formula & space group & functional & result \\
\hline
diiron trioxide & #12 & r²SCAN+U & decomposition energy (negative if stable) 45 meV per atom \\
Sc$_{6}$FeZn$_{2}$ & #139 & GGA-PBEsol & crystallographic density D$_{x}$ 4.35 g/cm³; N(E$_{F}$) 1.09 per eV per atom \\